DFT results

According to DFT-r2SCAN, rhombohedral Ca₅Y₃S₈ [R-3m, #166] has a width of the photon-energy range with hyperbolic dispersion of 0.00 eV and an interband ε2 averaged over 800–2500 nm of 2.6.